Simulation summary

Q: What does HSE06 give for a F atom occupying an O lattice site neighboring a S atom occupying an O lattice site in m-HfO2 (charge 0, spin 1/2, on the O site with 3 Hf at a mean 2.08 Å and the O site with 3 Hf at a mean 2.08 Å, about C1 symmetry, nucleus: Hf with 7 O at 2.05 to 2.26 Å, 3.17 Å from the atom with the most spin) (remark: this charge is never the stable one)?
A: The local spin population from Voronoi analysis is 0.140 electrons, the net s-electron spin within the atom's projector augmented-wave sphere is 0.001 electrons, the atomic p spin population ρp (PAW sphere) is 0.002 electrons and the d-orbital spin population in the atom's PAW sphere is 0.119 electrons.

Task: estimate the PBEsol on HSE06 geometries result for a vanadium atom occupying a Si lattice site neighboring a vacancy on the Si sublattice in 4H-SiC (4H polytype, charge -1, spin 1, on the hexagonal site of Si and the quasi-cubic site of Si, about Cs symmetry, nucleus: Si with 4 C at 1.84 to 1.90 Å, 1.84 Å from the atom with the most spin).
Answer: local spin population from Voronoi analysis 0.008 electrons